Calculated properties

r2SCAN with HSE06 band edges run on CuPN₂ [I-42d], V_Cu center, in equilibrium with the host's decomposition products (remark: further charges may be stable) finished: defect formation energy at the valence band maximum (q = 0) = 0.41 eV, defect formation energy at the valence band maximum (q = -1) = 0.96 eV
r2SCAN+rVV10 run on Tb₂SiCl₂ [P-3m1] finished: ΔH_f = -1.87 eV/atom